{"compound": "CoGaGe", "space_group": "P4/nmm", "system": "(100) surface, 7.8 Å film", "method": "PBEsol", "work function [eV]": 4.83}
{"compound": "Co4 Fe3 Ni4 Pd4 Pt5", "space_group": "I4mm", "method": "r2SCAN", "computed band gap [eV]": 0.00}
{"compound": "Bi4Ta2O11", "space_group": "P-1", "system": "Zn substituting for Bi (site 3 of 4), 1 in 8", "method": "HSE06", "lattice constant a [Å]": 6.524, "lattice constant b [Å]": 7.631, "lattice constant c [Å]": 9.946, "mean distance from the doped site to its 7 nearest neighbours [Å]": 2.385, "change in volume per atom [%]": -2.430}
{"compound": "TiTe5", "space_group": "Cmcm", "method": "rVV10", "remark": "doubtful", "density of states within about 0.4 eV of the Fermi level [states/eV per atom]": 0.292}
{"compound": "Co1 Mo1 Ru4", "space_group": "P-6m2", "method": "PBEsol", "lowest optical phonon at the zone centre (negative if imaginary) [cm⁻¹]": 73.98}
{"compound": "Rh3 Ru1 (100) surface", "space_group": "I4/mmm", "system": "7.5 Å thick", "method": "r2SCAN", "work function [eV]": 5.12}
{"compound": "Ge1 Ti5", "space_group": "Cmmm", "method": "PBEsol", "volume [Å³/atom]": 15.9}
{"compound": "Ga3 Mn2 Ti1 (100) surface", "space_group": "Cmmm", "system": "3.8 Å thick", "method": "PBEsol", "remark": "doubtful", "mean distance to the nearest neighbour [Å]": 2.542, "distance between the film's outermost nuclei [Å]": 2.195, "shortest distance between two atoms [Å]": 2.481}
{"compound": "B3 Re1 U1", "space_group": "P63/mmc", "system": "Hf atom occupying a U lattice site, 1/6 substitution", "method": "LDA", "density of states within about 0.4 eV of the Fermi level [states/eV per atom]": 0.537}
{"compound": "Cu4 In1 Pd1", "space_group": "F-43m", "system": "Sn atom occupying an In lattice site, 1/4 substitution", "method": "r²SCAN+SOC", "substitution energy [eV]": 0.34}
{"compound": "Al6 Co5 Cu1", "space_group": "Cmmm", "system": "Mn atom occupying a Co lattice site (site 3 of 3), 5% Mn substitution", "method": "PBEsol", "lattice constant a [Å]": 4.030, "lattice constant b [Å]": 12.11, "lattice constant c [Å]": 5.674, "mean distance from the doped site to its 8 nearest neighbours [Å]": 2.471, "change in volume per atom [%]": 0.149}
{"compound": "Al4 Ga1 In3 N8", "space_group": "Cm", "system": "neutral Al vacancy (site 3 of 4), calculated in a cell of 32 atoms", "method": "optPBE-vdW", "remark": "doubtful: the moment doesn't fit the electron count, so bands are partly filled on this k-mesh", "net spin moment of the cell [μB]": 2.617, "largest spin moment on one atom [μB]": 0.459}
{"compound": "Ni12 Pt1 Sb3", "space_group": "P4/mmm", "system": "Co atom occupying a Ni lattice site (site 5 of 5), 4.17% Co substitution", "method": "r2SCAN", "spin polarisation near the Fermi level [%]": -30.28, "net spin moment of the cell [μB]": 5.521, "largest spin moment on one atom [μB]": 1.349}
{"compound": "tungstenite (tungsten(IV) sulfide)", "space_group": "P63/mmc", "measured": "a = 3.154 Å (2H), density = 7.5 g/cm³ (C7)", "method": "r²SCAN+D3(BJ)", "lattice constant a [Å]": 3.169, "lattice constant c [Å]": 12.39, "density [g/cm³]": 7.640, "mean distance to the nearest neighbour [Å]": 2.405, "mean distance from S to its 3 nearest neighbours [Å]": 2.405}
{"compound": "MnTe2", "space_group": "P-3m1", "system": "Al substituting for Mn, 1 in 9", "method": "MS-B86bl", "remark": "doubtful: it includes the strain energy of another functional's geometry", "substitution energy [eV]": 0.21}
{"compound": "Co1 S1 Se1 Ti3 Zr3", "space_group": "P-6", "method": "LAK", "density of states within about 0.4 eV of the Fermi level [states/eV per atom]": 0.706}